* clean (111) facet of Pt, reaction Mo(CO)6 → Mo(CO)5* + CO*, supercell area of 1.07 nm²: r2SCAN+rVV10 (remark: its electronic state is in doubt) dTS(Mo–C) of the bond cleaved in the reaction 2.66 Å, lower bound on the imaginary frequency along the reaction coordinate at the transition state 114 cm^-1, zero-point vibrational energy (ZPVE) correction to the transition-state energy vs separated reactants 0.00 eV